Computed values

LDA on r²SCAN+rVV10 geometries gives a free-standing (100) film of 6 cation layers cut from polar orthorhombic (Pca21) HfO2 (polar axis c, 1×2 cell, bare, doped with 2 La for Hf and 1 O vacancy per 51 Å² cell, dopants in the second cation layer) (remark: the same calculation in r2SCAN+rVV10 missed its lab check; includes a move of the O vacancy to the surface; the doped film is only metastable with the dopants in the middle) a segregation energy relative to the film center (negative if favorable) of -0.614 eV per La. DFT-r2SCAN gives an O atom (bonded to 1 In and 2 Ga; 2.53 Å from the defect) at an O vacancy holding two H (charge 0; as two H on metals; the missing O was bonded to 3 Ga; nearest metals Ga at 2.0 Å, Ga at 2.0 Å, Ga at 2.5 Å, Ga at 3.2 Å and Ga at 3.6 Å) in amorphous In-Ga oxide (In:Ga = 1:5) (remark: not checked against measurements; a learned potential made the glass; with the core hole its sign may differ) an initial-state O 1s core-level binding energy shift relative to the O average in the defect-free film of -0.18 eV and a defect-induced initial-state shift in the O 1s binding energy of the same atom of -0.16 eV. DFT-r2SCAN predicts that an O atom (bonded to 3 Ga and 1 Zn; to 2 Ga and 1 Zn without the defect; 2.13 Å from the defect) at an O vacancy holding one H (charge +1; as H on metal; the missing O was bonded to 3 Ga; nearest metals Ga at 1.8 Å, Ga at 2.0 Å, Ga at 2.3 Å, Zn at 3.2 Å and Ga at 3.3 Å) in amorphous gallium zinc oxide with an atomic Ga:Zn ratio of 2:1 (remark: not checked against measurements; a learned potential made the glass; without the cell's charged background, about 0.2 eV higher per unit of positive charge; with the core hole its sign may differ) has an initial-state O 1s core-level binding energy shift relative to the O average in the defect-free film of 0.45 eV and a defect-induced initial-state shift in the O 1s binding energy of the same atom of 0.77 eV. ωB97M-V//r²SCAN+rVV10 with a CCSD(T) cluster correction predicts that the reaction H* + H* → H2(g) (recombinative desorption) at the two atoms of one dimer (Ge-H and Ge-H) on otherwise Cl-passivated Si(001)-2×1 surface (2.36 nm² simulation cell) (remark: r2SCAN+rVV10 missed its lab check on barriers) has an E_act of 2.53 eV and an Ea,rev (from adsorbed products) of 1.02 eV. rev-vdW-DF2//r²SCAN+rVV10 predicts that (cyclopentadienyl)tris(dimethylamido)hafnium adsorbed on a full inhibitor layer of bis(dimethylamino)dimethylsilane (bound by SiMe2(NMe2)2 + H* → SiC4H12N* + C2H7N; 2.1 per nm²) on amorphous SiO2 with 4.1 OH per nm² (1.45 nm² cell) (remark: not checked against measurements; one patch of a glass that a learned potential made; the slab has a lower form) has an adsorption energy for molecular (undissociated) adsorption, negative if favorable of -0.73 eV. r²SCAN on rescaled PBEsol geometries predicts that a freestanding NW (wire axis ∥ [21̄1̄0], D = 0.87 nm) of Co in P6₃/mmc (14 atoms in one repeat length) has a max. site magnetic moment of 1.97 μ_B, a lowest signed atom-resolved magnetic moment (positive along the largest moment) of 1.80 μ_B and a signed sum of atomic magnetic moments in the 14-atom cell of 26.50 μ_B. transition-state theory on rev-vdW-DF2//r²SCAN+rVV10 (no better than guessing on published processes) gives the initial uptake of SiH2Cl2 with no inhibitor on Ge(100) (bare, buckled dimers, p(2×2)) vs. Al₂O₃ (amorphous, 7.2 OH nm⁻²) (P_prec = 10 Pa) (remark: this method missed its lab check on sticking probabilities; first steps on ideal surfaces, not a film's selectivity; one patch of a glass that a learned potential made; the limits are for a further step that takes 1 s or no time; the slab has a lower form; this approach missed its lab check on selectivity; uptake on Al2O3 may be too high) a lower bound on log10 of the ratio of the uptake rate on bare Ge to that on Al₂O₃ at 400 °C of -6.5, a lower bound on log10 of the ratio of the uptake rate on bare Ge to that on Al₂O₃ at 500 °C of -7.2, a lower bound on log10 of the ratio of the uptake rate on bare Ge to that on Al₂O₃ at 600 °C of -7.6, a log₁₀ of the bare Ge to Al₂O₃ uptake-rate ratio at 400 °C (upper limit) of -3.6, a log₁₀ of the bare Ge to Al₂O₃ uptake-rate ratio at 500 °C (upper limit) of -3.1 and a log₁₀ of the bare Ge to Al₂O₃ uptake-rate ratio at 600 °C (upper limit) of -2.7. r²SCAN-D4/SMD//B3LYP-D4 with no outer waters gives the aqueous conversion of [Ce(C4H4O6)(H2O)6]²⁺ (square antiprismatic, singlet, ligand bound by 1 alcohol O and 1 carboxyl O, protonated at alcohol O and carboxyl O) to [Ce(C4H4O6)(H2O)7]²⁺ (tricapped trigonal prismatic, singlet, ligand bound by 1 alcohol O and 1 carboxyl O, protonated at alcohol O and carboxyl O) (balanced by liquid water; ligand, in any protonation state: L-tartrate) (remark: not checked against measurements) a standard Gibbs free energy change at 25 °C of 7.2 kJ mol⁻¹. HISS predicts that an O vacancy near the interface of amorphous Hf0.5Zr0.5O2 on amorphous SiO2 (5.6 Å into the amorphous Hf0.5Zr0.5O2 from interface 1, at a site bonded to 3 Zr, Fermi level at the VBM of amorphous Hf0.5Zr0.5O2, against O2 molecules) (remark: one site in one model; not checked against measurements) has a defect formation energy in charge state +1 of 1.42 eV, a defect formation energy in charge state 0 of 6.39 eV and a defect formation energy in charge state -2 of 17.21 eV. DFT-r2SCAN gives S on O's site next to interstitial Li in wurtzite ZnO in P63mc (charge +1) (remark: such values missed their lab check) an initial-state O 1s BE shift vs. the perfect crystal (avg. of 2 atoms, 2.3 Å from defect center) of 0.60 eV, an initial-state O 1s BE shift vs. the perfect crystal (avg. of 2 atoms, 2.7 Å from defect center) of 0.53 eV, an O 1s XPS binding energy shift from the pristine host (initial-state approximation, one atom 3.1 Å away from the defect center) of 0.61 eV and an O 1s XPS binding energy shift from the pristine host (initial-state approximation, one atom 4.0 Å away from the defect center) of 0.32 eV. DD-r²SCAN predicts that the Hᵢ–Hᵢ complex in monoclinic HfO₂ in P2₁/c (N↑ − N↓ equivalent to 1 μB at q = -1 and 0 μB at q = -2, higher-lying local minimum at q = -2) (remark: one charge is never the lowest (negative U); the pair isn't bound at some charges; one vibration describes it poorly; the host also self-traps holes; such values missed their lab check) has a spectral width of the emission at T = 0 K (h⁺ capture, initial q = -2) of 0.48 eV. ωB97M-V/SMD//B3LYP-D4 gives the first transition state for Si-O bond breaking in aqueous etching of SiO₂ (cluster model Si(OSiH₃)(OH)₂-OSiH₃, H2O attack assisted by H₂SO₄) (3 further explicit waters, etchant at 1 mol/L, its parts already together, associative path; at this point: Si-O forms) a Si-O Wiberg bond order (bond to the leaving group) of 0.63, an IAO net charge q(Si) of the central atom of 1.90 e, a net atomic charge of the leaving O from IAO population analysis of -1.01 e and a Si-O Wiberg bond order (forming bond) of 0.21. harmonic transition-state theory on optB88-vdW//rev-vdW-DF2 predicts that the dissociation of adsorbed Al(CH₃CH(CH₂)CH₃)(acac) into adsorbed Al(CH₃CH(CH₂)CH₃) and adsorbed acac on the Al/Co-terminated CoAl(110) surface (acac: acetylacetonate) (remark: the same calculation in rev-vdW-DF2 missed its lab check on barriers; the program warned about an electronic state; the saddle has no imaginary mode on a rigid slab; DFT didn't follow the whole path) has a 200 °C forward rate constant, log10(k/s⁻¹) of 3.9, a 300 °C forward rate constant, log10(k/s⁻¹) of 5.6 and a 400 °C forward rate constant, log10(k/s⁻¹) of 6.8. HSE06 + Boltzmann transport with a constant mean free path gives MgRuSn₄ in I4/mcm (cell and coordinates from the r²SCAN meta-GGA) (remark: the same calculation in r2SCAN missed its lab check; the mean Hall coefficient's sign depends on the scattering that is assumed; so anisotropic that a polycrystal's value can lie far from the mean) an ordinary low-field Hall coefficient RH for B ∥ a at 295 K (negative for electrons) of -14.6 ×10⁻¹⁰ m³/C, an ordinary Hall coefficient R0 in the low-field limit (T = 295 K, H ∥ c, negative for electrons) of -19.6 ×10⁻¹⁰ m³/C and an orientation-averaged normal Hall coefficient at 295 K (low field, negative for n-type conduction) of -16.3 ×10⁻¹⁰ m³/C. rev-vdW-DF2 gives the dissociation of adsorbed CF₄ into adsorbed CF₃ and F on Ru(0001) (remark: not checked against measurements) a reaction energy with each species adsorbed separately of -0.64 eV. r²SCAN+rVV10 gives the initially bare amorphous InGaZnO₄ surface at an adsorbed HBr coverage of 12.0 nm⁻² (in-plane supercell area: 1.16 nm2) (remark: a rebuilt layer, which a real surface needn't reach; from a provisional projection; one patch of a glass that a learned potential made) a mean ICOHP of the intact back bonds to Ga, In, Zn before the modification (surface O bonded to 1 H of the added atoms) of -5.40 eV and a mean ICOHP of the intact back bonds to Ga, In, Zn after the modification (surface O bonded to 1 H of the added atoms) of -5.15 eV.